First-principles data

formula; symmetry; functional; shear modulus μ [GPa]; Young's modulus [GPa]; measured
MnGeTe3; R-3; r2SCAN; 10; 27; -
KNiO2; C2/c; r²SCAN+U; 13; 36; -
Os12Ir5B17; P-6m2; r2SCAN; 178.7; 460; -
Sc2MnFeRu2; Ama2; r2SCAN; 48; 129; -
CaFeSi; P-6m2; r2SCAN; 28; 72; -
TiSiO4; I41/a; r2SCAN; 87.2; 232; -
Sc2Ti2O7; C2/m; r2SCAN; 52; 139; -
Li6Mn2O5F3; Cc; r²SCAN+U; 73; 175; -
o-P2O5; -; r²SCAN+rVV10; 28; 70; P2O5 (amorphous): shear modulus = 12.1 GPa, Young's modulus = 31.3 GPa (293 K)
LiMg7Fe6Te14; P-3; r2SCAN; 18; 49; -
H6B8O15; Pc; r²SCAN+rVV10; 108; 240; -
Tl2Ge2S5; C2/c; r2SCAN; 7; 19; -
Ni11Ir; P-62m; r2SCAN; 89; 237; -
Hf2W3Zn; R-3m; r2SCAN; 74; 197; -
Li2CoO2; P42/nmc; r²SCAN+U; 42; 111; -
LiMoO3; Cc; r²SCAN+U; 89; 220; -